Calculated properties

We ran DFT-PBEsol on Cu2 Hg1 S3 Sn1 Te1 [Cm] (+1.8% shear strain between [001] and [010]) (remark: doubtful: the average over energy may be far from the value at the Fermi level itself, and can even change the other way) and found that its electronic density of states near the Fermi level (within about 0.2 eV) is 0.069 states/eV per atom.
When Bi1 La3 Se2 [P-3m1] (+1.5% biaxial strain in the (0001) plane) is calculated with LAK, the electronic density of states near the Fermi level (within about 0.2 eV) is 0.487 states/eV per atom.